Formula & Space group & Case & Functional & Result \\
\hline
Zn3Pt3Mg2 & Amm2 & - & GGA-PBEsol & volume per atom 15.2 A^3/atom \\
MgNaKTe2 & I-4m2 & - & GGA-PBEsol & calculated Eg (direct) 1.783 eV \\
HfTaNbC3 & Imm2 & -0.5% uniaxial strain along [100] & HSE & volume per atom 11.4 A^3/atom \\
Mg4RbAs3 & P4/mmm & - & r²SCAN & hole effective mass (harmonic mean over directions) 0.748 m_0 \\